Calculated properties

tetragonal La$_{4}$PdCu [#124] by r2SCAN meta-GGA → NN La–Cu separation 3.15 Å, NN La–Pd separation 3.15 Å
rhombohedral Li$_{2}$UZrO$_{6}$ [#146] by r2SCAN meta-GGA → NN Li–O separation 1.98 Å, NN U–O separation 2.07 Å, NN Zr–O separation 2.08 Å
monoclinic CsHgPu$_{2}$Cl$_{8}$ [#10] by r2SCAN+rVV10 → NN Pu–Cl separation 2.57 Å, NN Hg–Cl separation 3.42 Å, NN Cs–Cl separation 3.44 Å
monoclinic Ca$_{2}$Fe$_{2}$N$_{3}$ [#12] by r2SCAN meta-GGA → NN Fe–N separation 1.87 Å, NN Ca–N separation 2.37 Å